Within r2SCAN, Te on Si's site at the Lomer edge dislocation in cubic Si (space group Fd-3m, no. 227) (Burgers vector 1/2⟨110⟩, line along ⟨110⟩, glide plane (001), core structure: 5/7 ring, one defect per 15.4 Å of line) (remark: this method missed its lab check; the crystal between the cell's cores is strongly sheared) is found to have an E_b to the dislocation (E_b > 0 attractive), E_F − E_VBM = 0.21 eV of 0.89 eV and an E_b to the dislocation (E_b > 0 attractive), E_F − E_VBM = 0.54 eV of 1.28 eV.

O on As's site at the Ga core of the 90° Shockley partial in cubic As1 Ga1 (space group F-43m, no. 216) (Burgers vector 1/6⟨112⟩, line along ⟨110⟩, glide plane (111), core structure: glide set, with the double-period reconstruction, one defect per 16.0 Å of line) was studied in HSE06 on r2SCAN geometries (remark: the same calculation in r2SCAN missed its lab check in Si; includes the potential of a charged line, which depends on the cell), where its E_b to the dislocation (E_b > 0 attractive), E_F − E_VBM = 0.45 eV equals 1.23 eV and its E_b to the dislocation (E_b > 0 attractive), E_F − E_VBM = 1.19 eV equals 1.09 eV.

Within dielectric-dependent r2SCAN hybrid on r2SCAN geometries, B on C's site at the threading edge (a-type) dislocation in SiC (space group P63mc) (4H polytype, Burgers vector 1/3⟨11-20⟩, line along [0001], glide plane (1-100), lowest core structure found, one defect per 10.1 Å of line) (remark: the same calculation in r2SCAN missed its lab check in Si; may not be converged with the cell's size; a better reconstructed core would probably bind less) is found to have a defect–dislocation binding energy at midgap E_F, q = 0 at the core and q = -1 in the bulk, positive for attraction of 3.30 eV.

Within r2SCAN, Al on Ga's site at the threading edge (a-type) dislocation in hexagonal Ga1 N1 (space group P63mc, no. 186) (Burgers vector 1/3⟨11-20⟩, line along [0001], glide plane (1-100), core structure: 5/7 ring, one defect per 10.4 Å of line) (remark: this method missed its lab check in Si) is found to have an E_b to the dislocation (E_b > 0 attractive), E_F − E_VBM = 1.14 eV of 0.18 eV and an E_b to the dislocation (E_b > 0 attractive), E_F − E_VBM = 1.99 eV of 0.18 eV.

Within RPBE on PBEsol geometries, the Mo vacancy at the ⟨100⟩ edge dislocation in cubic Mo (space group Im-3m, no. 229) (slip vector ⟨100⟩ on (011), line sense along ⟨011⟩, one defect per 8.9 Å of dislocation length) (remark: the same calculation in r2SCAN missed its lab check in other metals) is found to have a defect–dislocation binding energy, positive for attraction of 2.30 eV.

Ge on Rh's site at the 1/2⟨110⟩ 60° dislocation in cubic Rh (space group Fm-3m, no. 225) (b = 1/2⟨110⟩, line direction ⟨110⟩, slip plane (111), defect spacing of 8.0 Å along the line) was studied in RPBE on PBEsol geometries (remark: the same calculation in r2SCAN missed its lab check in other metals), where its defect–dislocation binding energy, positive for attraction equals 0.37 eV.

Within r2SCAN, interstitial Cu at the perfect screw dislocation in Ge (space group Fd-3m) (Burgers vector 1/2⟨110⟩, line along ⟨110⟩, core structure: glide set, reconstructed with a double period, one defect per 16.1 Å of line) (remark: this method missed its lab check in Si; the clean core has a lower form, which was corrected for; the clean dislocation would itself be charged) is found to have a defect–dislocation binding energy for q = +1, positive for attraction of 0.60 eV.

Within RPBE on PBEsol geometries, S on Ir's site at the 1/2⟨110⟩ edge dislocation in cubic Ir (space group Fm-3m, no. 225) (b = 1/2⟨110⟩, line direction ⟨112⟩, slip plane (111), defect spacing of 9.4 Å along the line) (remark: the same calculation in r2SCAN missed its lab check in other metals) is found to have a defect–dislocation binding energy, positive for attraction of 3.10 eV.

Co on Ru's site at the prismatic ⟨a⟩ edge dislocation in hexagonal Ru (space group P63/mmc, no. 194) (b = 1/3⟨11-20⟩, ξ ∥ [0001], gliding on (1-100), periodic images of the defect 8.5 Å apart along the line) was studied in PBEsol (remark: the same calculation in r2SCAN missed its lab check in other metals), where its defect–dislocation binding energy, positive for attraction equals 0.60 eV.